Simulation summary

When Ti₆InGa (Pm3̄, #200) is calculated with r2SCAN, the plasma energy is 2.07 eV, the square root of the mean-square Fermi velocity is 1.59 ×10⁵ m/s and the ρ_0λ product is 20.6 ×10⁻¹⁶ Ω m². We ran r2SCAN on Zr₃NiIr₂In₂Al (Amm2, #38) and found that its plasma energy is 2.64 eV, its square root of the mean-square Fermi velocity is 3.46 ×10⁵ m/s, its ρ_0λ product is 29.4 ×10⁻¹⁶ Ω m², its smallest intraband plasma frequency is 1.25 eV, its maximum plasma frequency is 4.18 eV and its ρλ product along the best axis is 13.3 ×10⁻¹⁶ Ω m².